monoclinic Rb2RhNp2S6 (space group C2/m, monoclinic) | DFT-HSE06 | calculated E_g (direct) 1.11 eV
apatite-type Ba5V3O12F | DFT-r2SCAN | number of electrons in occupied 5p states per Ba atom 5.9 | centroid of the occupied Ba 5p PDOS (E_VBM = 0) -9.75 eV | number of electrons in occupied 3d states per V atom 3.0 | centroid of the occupied V 3d PDOS (E_VBM = 0) -2.45 eV | number of electrons in occupied 2p states per O atom 5.0 | centroid of the occupied O 2p PDOS (E_VBM = 0) -1.41 eV